Simulation summary

diffusion of the interstitial C along the Σ3 (112)[1-10] symmetric tilt grain boundary in CsCl-type NiAl by PBEsol (remark: not checked against measurements) -> energy of the defect at the boundary minus that of the same defect in bulk NiAl -1.15 eV